BLYP run on K₂NaRbAg₂Bi₂ (Pm, #6) finished: E_form = -0.42 eV atom⁻¹
revTPSS run on ZrRuZn (P-62m) (remark: doubtful: it includes the strain energy of another functional's geometry) finished: E_form = -0.35 eV atom⁻¹
HSE run on GdIr (P6₃/mmc, #194) finished: E_form = -0.72 eV atom⁻¹
PET-MAD-S 1.6 (machine-learned potential) run on InCuHgSiS4 (I-4) finished: E_form = -0.41 eV atom⁻¹
GGA-PBEsol run on ordered Sb₀.₅As₂.₅Ga₂ (R3m, #160) finished: E_form = -0.13 eV atom⁻¹
LAK run on Mg3Pd2AuGa3 (P-62m) (remark: doubtful: it includes the strain energy of another functional's geometry) finished: E_form = -0.42 eV atom⁻¹
r²SCAN run on LaMgZn2Al2 (P-3m1) finished: E_form = -0.35 eV atom⁻¹
MACE-MPA-0 (machine-learned potential) run on MoP2 (C2/m) finished: E_form = -0.47 eV atom⁻¹